Compound & Space group & System & Theory & Cell volume per atom [Å3/atom] \\
\hline
Sr2TeO5 & C2/c & - & DFT (PBEsol) & 14.2 \\
Ga4TeSeS2 & Fmm2 & -1% uniaxial strain along [001] & PET-OMAD-S (machine-learned potential) & 22.5 \\
Ti2N2O & Cmc21 & - & DFT (LDA) & 15.8 \\
Ge2SiN4 & I-42d & -1.5% uniaxial strain along [100] & DFT (PBE) & 10.9 \\